Computed values

PBE+D3(BJ) run on ordered Ge₀.₅Si₀.₅O₂ (space group Pmn2₁, orthorhombic), (100) surface plane, 8.4 Å thick film finished: electron affinity = 5.9 eV
MACE-MPA-0+D3(BJ) (machine-learned potential) run on Al3InB2P2As4 (space group C2) finished: E_form = -0.1 eV per atom
PBEsol run on CdTa2O6 (space group C2/m) finished: average nearest-neighbor distance around Ta (CN = 4) = 1.915 Å
PBEsol run on CaPt₃O₄ (space group Pm3̄n, cubic) finished: electronic density of states near the Fermi level (within about 0.4 eV) = 0.243 states/eV per atom